Computed values

Q: What does DFT-PBEsol give for Al_Ga in OsGa2 (No. 70) (1 out of 24)?
A: The ΔE_sub is -0.5 eV.

Task: estimate the r²SCAN+rVV10 result for a (101)-oriented surface of cobalt distannide (No. 140) (d_slab = 10.2 Å).
Answer: N(E) within ~0.2 eV of EF 0.670 states/eV per atom

Task: estimate the DFT-PBEsol result for the (10-11) surface of ZrCo6Si6 (P6/mmm) (3.7 Å film).
Answer: mean distance to the closest neighbouring atom 2.281 Å, distance between the top and bottom atomic planes of the slab 2.686 Å and shortest interatomic contact 2.238 Å

Task: estimate the DFT-HSE06 result for ScTiPd3Au4 (No. 8).
Answer: formation enthalpy -0.6 eV per atom